formula	space group	system	method	remark	result
rutile GeO2	P4_2/mnm	zinc atom occupying a germanium lattice site (Zn_Ge), charge +1, spin 3/2, about C2h symmetry, nucleus: O with 3 Ge at 1.87 to 1.92 Å, 2.54 Å from the atom with the most spin, mean of 4 alike	r²SCAN on HSE06 geometries	in a test radical the isotropic part was over 25% off the all-electron value	isotropic ¹⁷O HFCC -1.91 MHz; anisotropic ¹⁷O hyperfine coupling constant b (A∥ = a + 2b) -3.18 MHz
AlN(10-10), with one NH2 on each top Al and one H on each top N	-	reaction N-H* + AlHMe2 → N-AlMe2* + H2 (first ligand exchange), 0.93 nm² cell	transition-state theory on HSE06-D3(BJ)//r²SCAN+rVV10	r2SCAN+rVV10 missed its lab check on barriers	log10[k(100 °C)/s⁻¹], starting from the adsorbed state 2.0; log10[k(200 °C)/s⁻¹], starting from the adsorbed state 4.3; log10[k(300 °C)/s⁻¹], starting from the adsorbed state 5.8; log10[k(400 °C)/s⁻¹], starting from the adsorbed state 6.9
AlRh	Pm-3m	S trapped at a vacancy of Rh, S next to 8 Al and 5 Rh, including the vacancy's formation, S taken from H2S with release of H2, removed Rh referred to the pure element	PBEsol on rescaled r²SCAN geometries	not checked against measurements	heat of solution without zero-point correction 3.66 eV; dissolution energy with r2SCAN zero-point correction 3.56 eV
conversion of adsorbed CH3CH2OH to adsorbed CH2CH2OH plus adsorbed hydrogen on Ru(0001) covered beforehand by 1.3 DMPD per nm²	-	1.59 nm² cell, dmpd: 2,4-dimethylpentadienyl	rev-vdW-DF2	this method missed its lab check on clean surfaces' barriers; the clean surface's cell may differ in width	coverage-induced shift of the transition-state energy from its clean-surface value, both relative to the gas phase 0.20 eV
SiF4 adsorbed at the bare (0001) face of β-Si3N4	-	coverage 0.67 per nm², intact	r²SCAN+rVV10	partly dissociated, with a bond stretched by over 18%; the surface is metastable, as it has a lower form; at best metastable, as a reacted form is lower in r2SCAN+rVV10	length of the shortest adsorbate-to-surface Si-N bond 1.82 Å; length of the shortest adsorbate-to-surface F-Si bond 1.74 Å; largest-magnitude change in Si-F bond length on adsorption (signed) 0.312 Å
otherwise Cl-covered Si(001)-2×1	-	reaction I* + H* → HI(g) (recombinative desorption) at the two atoms of one dimer (Ge-I and Ge-H), 2.36 nm² cell	HSE06-D3(BJ)//r²SCAN+rVV10 with a ωB97M-V cluster correction	not checked against measurements	energy of the separated products relative to the initial state 2.47 eV; energy of reaction to the adsorbed products, without desorption 1.64 eV; desorption energy of the gas-phase product 0.83 eV
cubic In2O3	-	mercury atom occupying an indium lattice site (Hg_In), charge 0, spin 1/2, on the In site with 6 O at a mean 2.19 Å, about C2 symmetry, nucleus: Hg with 4 O at 2.13 to 2.25 Å, part of the defect, 2.13 Å from the atom with the most spin	PBEsol on HSE06 geometries	-	net spin within the atom's Voronoi cell 0.209 electrons
commensurately strained Al0.25Ga0.75N on (0001) GaN	-	Ga atom (bonded to 3 N at 1.93 to 1.94 Å; 2.0 Å from the defect's centre; 4.2 Å into the GaN from the interface at the N face (000-1) of GaN) at an N vacancy (charge +1; 3.6 Å into the GaN from the interface at the N face (000-1) of GaN) in a stack	HSE06	one small model of the interface; the alloy is an ordered stand-in	net charge on Ga from ground-state IAO population analysis 0.69 e
near-interface O vacancy in HfSiO4/Si(001)	-	7.1 Å into the amorphous HfSiO4 from interface 1, the upper (001) face of Si against HfSiO4, at a site bonded to 2 Hf + 1 Si	HISS	one site in one model; shallow levels aren't counted; a nearby site is lower; a lower state of another sort isn't counted; a lower structure may be missing	most stable defect charge state with the Fermi energy at the top of the silicon valence band 2 e; equilibrium charge state at EF = EC in Si 0.00 e
TS of the protolysis InCl3(g) + PH3(g) → In(PH2)Cl2(g) + HCl(g)	-	singlet path	ωB97X-D3(BJ)	-	breaking In–Cl bond length 2.61 Å; order of the breaking indium-chlorine bond from Mayer analysis 0.48; breaking H–P bond length 1.76 Å; order of the breaking hydrogen-phosphorus bond from Mayer analysis 0.43; length of the forming In–P bond 2.49 Å; Mayer bond order of the forming In-P bond 0.81
polar orthorhombic (Pca21) HfO2 with Sc on 6.25% of the cation sites and compensating vacancies on 1.56% of the O sites	-	clamped to the polar phase's (001) plane at 0% biaxial strain, in its own lowest orientation, one quasi-random Hf30Sc2O63 cell	GGA-PBEsol	not checked against measurements	energy relative to the polar orthorhombic Pca2_1 film 0.0 meV per formula unit
the gas-phase protolysis IrCl3 + N2H4 → Ir(NH2NH)Cl2 + HCl	-	-	r²SCAN-D4//ωB97X-D3(BJ)	the same calculation in ωB97M-V missed its lab check on activation energies; strong spin-orbit coupling is left out	enthalpy of the transition state at 298 K relative to the separated reactants for step 2 of 2 on the triplet pathway -86.2 kJ/mol